Calculated properties

AlMn3Mg2S8 in R-3m, #166, lattice parameters set to Mg2Mn3AlSe8 values | DFT (PBEsol) | net moment: 0.86 μB/atom
TaWS2Se2, sheet, -0.8% uniaxial strain in its plane, at right angles to a shortest lattice vector | DFT (PBEsol) | transverse strain in the plane: 0.192 %
AuNb3 in Pm-3n, #223, uniaxially strained by -1% along [111] | PET-OMAD-S (machine-learned potential) | energy relative to the unstrained cell: 0.497 meV/atom | uniaxial stress, positive in tension: -0.995 GPa
W2ZnCdO8 in P2, #3, (001) plane strained biaxially by -3%, remaining dimensions unchanged | vdW-DF-cx (remark: doubtful) | hole mass (harmonic mean over directions): 1.034 m_e
willemite-II Si3N4 in I-43d, #220, +1% (111) biaxial strain | DFT (PBE) | mean in-plane stress, positive in tension: 5.791 GPa
BaB2S4 in Cc, #9, (100) plane strained biaxially by +2.4%, remaining dimensions unchanged | PBEsol+D3 | energy relative to the unstrained cell: 7.824 meV/atom | mean in-plane stress, positive in tension: 2.405 GPa
PdFeMn in P3m1, #156, lattice parameters set to MnFeCo values | RPBE | density of states within about 0.2 eV of the Fermi level: 1.014 states/eV per atom | mean Fermi velocity: 3.737 10⁵ m/s
Cu3ZnO4 in P4mm, #99 | DFT-LDA | density of states within about 0.2 eV of the Fermi level: 0.370 states/eV per atom